With DFT-HSE06, we obtain for C22H28MnN6O10S2 (P-1, no. 2) a calculated direct band gap of 2.71 eV.

Calculations on PdO2 (Pnnm, no. 58) with DFT-HSE06 yield a calculated direct band gap of 1.87 eV and a calculated Eg^SOC of 1.41 eV.

With DFT-HSE06, we obtain for LiPdGeO4 (Imma, no. 74) a calculated direct band gap of 2.23 eV.

With r2SCAN+rVV10, we obtain for Rb3Sb2I6Cl3 (P-3m1, no. 164) a calculated direct band gap of 1.71 eV and a calculated Eg^SOC of 1.56 eV.